{"formula": "strontium yttrium tin antimonide (SrYSnSb₃)", "sg": "P2₁/m, #11", "xc": "r2SCAN", "enthalpy of formation [eV atom⁻¹]": -0.81}
{"formula": "BaBiMnFeO₅", "sg": "P4/nmm, #129", "xc": "r2SCAN", "enthalpy of formation [eV atom⁻¹]": -1.96}
{"formula": "RhVS4", "sg": "C2/m", "xc": "r2SCAN+rVV10", "enthalpy of formation [eV atom⁻¹]": -0.71}
{"formula": "Ni₃In₂Bi₅ intermetallic", "sg": "P2/m, #10", "xc": "r2SCAN+rVV10", "enthalpy of formation [eV atom⁻¹]": -0.06}